amorphous silicon nitride with excess silicon and 13 at.% incorporated H (SiN:H, simulated as Si₅₂N₅₆H₁₆), reaction Si-H + NH3 → Si-NH2 + H2 of one molecule with one Si-H bond, at one Si–H bond of length 1.48 Å chosen for a low saddle-point energy, with nearest neighbours 1 H and 3 N for the attacked atom and 1 Si for the leaving atom by PBE0-D3(BJ) on r2SCAN+rVV10 geometries (remark: the glass is a bond-switching model) -> calculated gamma-point energy gap of the simulation cell before exposure to the molecule 4.08 eV, calculated Γ-point band gap of the supercell in the pre-reaction complex 3.83 eV, calculated Γ-point band gap of the product supercell 4.07 eV